Simulation summary

| compound | case | functional | remark | e²qQ/h of ²⁷Al [MHz] |
|---|---|---|---|---|
| w-aluminium nitride | Ge incorporated on the Al sublattice paired with Si incorporated on the Al sublattice, charge +1, spin 1/2, about Cs symmetry, nucleus: Al with 4 N at 1.88 to 1.90 Å, 3.16 Å from the atom with the most spin, mean of 2 alike | PBEsol on HSE06 geometries | this charge is never the stable one; the sign means little, as η is near 1 | -2.23 |